{"compound": "ReNiB", "space_group": "Pnma", "method": "DFT (r2SCAN)", "heat of formation [eV atom⁻¹]": -0.25}
{"compound": "BaNdON", "space_group": "P2_1/c, monoclinic", "method": "DFT-PBE", "heat of formation [eV atom⁻¹]": -1.83}
{"compound": "MgSe", "space_group": "P42/mnm", "method": "r2SCAN+rVV10", "heat of formation [eV atom⁻¹]": -1.42, "experiment": "MgSe (rocksalt, Fm-3m): formation enthalpy = -272.3 kJ/mol (298 K)"}
{"compound": "LiIrSiO4", "space_group": "P4122", "method": "DFT (r2SCAN)", "heat of formation [eV atom⁻¹]": -1.98}
{"compound": "(P4NH3S4)(NH3)", "space_group": "P1, triclinic", "method": "r2SCAN+D4", "heat of formation [eV atom⁻¹]": -0.24}
{"compound": "chalcopyrite-type LiPN2", "method": "HSEsol", "heat of formation [eV atom⁻¹]": -1.00}
{"compound": "Y2ScC4S", "space_group": "Imm2, orthorhombic", "method": "DFT (r2SCAN)", "heat of formation [eV atom⁻¹]": -0.83}
{"compound": "NaGeN", "space_group": "P6_3mc, hexagonal", "method": "DFT-PBE", "heat of formation [eV atom⁻¹]": -0.12}
{"compound": "Tl2ZnBr4", "space_group": "P2_1, monoclinic", "method": "r2SCAN+rVV10", "heat of formation [eV atom⁻¹]": -1.00}
{"compound": "CoRuF6", "space_group": "R-3, rhombohedral", "method": "DFT (r2SCAN)", "heat of formation [eV atom⁻¹]": -2.10}
{"compound": "HfTa2Ru2B2", "space_group": "Cmmm, orthorhombic", "method": "DFT (r2SCAN)", "heat of formation [eV atom⁻¹]": -0.75}
{"compound": "Cs3As7", "space_group": "R3", "method": "r2SCAN+rVV10", "heat of formation [eV atom⁻¹]": -0.43}
{"compound": "NdHg3", "space_group": "Pm-3m, cubic", "method": "DFT-PBE", "heat of formation [eV atom⁻¹]": -0.37}
{"compound": "ScBeSi", "space_group": "P6_3/mmc, hexagonal", "method": "DFT (r2SCAN)", "heat of formation [eV atom⁻¹]": -0.63}
{"compound": "MnBeAs", "space_group": "Pnma, orthorhombic", "method": "r2SCAN+rVV10", "heat of formation [eV atom⁻¹]": -0.10}
{"compound": "VPS", "space_group": "Pmn2_1, orthorhombic", "method": "DFT (r2SCAN)", "heat of formation [eV atom⁻¹]": -0.75}
{"compound": "Ba2MnNbO6", "space_group": "I4/mmm, tetragonal", "method": "DFT (r2SCAN)", "heat of formation [eV atom⁻¹]": -2.96}
{"compound": "Ca2Co3Zn6Al8", "space_group": "R-3m, rhombohedral", "method": "DFT (r2SCAN)", "heat of formation [eV atom⁻¹]": -0.30}
{"compound": "Ti6InTe", "space_group": "Pm-3, cubic", "method": "DFT-PBE", "heat of formation [eV atom⁻¹]": -0.23}
{"compound": "Li4NiN2", "space_group": "Cm", "method": "DFT (r2SCAN)", "heat of formation [eV atom⁻¹]": -0.41}
{"compound": "Ca(OH)Cl", "space_group": "P63mc", "method": "optB86b-vdW", "heat of formation [eV atom⁻¹]": -2.30}
{"compound": "B2O3", "space_group": "P2, monoclinic", "method": "DFT (r2SCAN)", "heat of formation [eV atom⁻¹]": -2.52, "experiment": "B2O3 (amorphous): formation enthalpy = -297.6 kcal/mol (298 K, glass)"}
{"compound": "Cu4TiS4", "space_group": "I-42m, tetragonal", "method": "r2SCAN+rVV10", "heat of formation [eV atom⁻¹]": -0.72}
{"compound": "BaSc2OF6", "space_group": "Amm2, orthorhombic", "method": "DFT (r2SCAN)", "heat of formation [eV atom⁻¹]": -4.12}
{"compound": "Ca2Ni2CuSi4", "space_group": "Cmcm, orthorhombic", "method": "DFT (r2SCAN)", "heat of formation [eV atom⁻¹]": -0.56}
{"compound": "LiCrVF6", "space_group": "P4_2nm, tetragonal", "method": "r2SCAN+U", "heat of formation [eV atom⁻¹]": -3.09}
{"compound": "P2BrCl7", "space_group": "Cm, monoclinic", "method": "r2SCAN+rVV10", "heat of formation [eV atom⁻¹]": -0.74}
{"compound": "EuTh(BO3)2", "space_group": "R-3, rhombohedral", "method": "DFT (r2SCAN)", "heat of formation [eV atom⁻¹]": -3.21}
{"compound": "EuBrCl", "space_group": "Pnma", "method": "DFT (r2SCAN)", "heat of formation [eV atom⁻¹]": -2.56}
{"compound": "Co3FeO4(OH)4", "space_group": "Cm, monoclinic", "method": "DFT (r2SCAN)", "heat of formation [eV atom⁻¹]": -1.26}
{"compound": "LuHBr2", "space_group": "R3m, rhombohedral", "method": "vdW-DF-cx", "heat of formation [eV atom⁻¹]": -1.50}
{"compound": "K2P3", "space_group": "Fddd, orthorhombic", "method": "r2SCAN+rVV10", "heat of formation [eV atom⁻¹]": -0.56}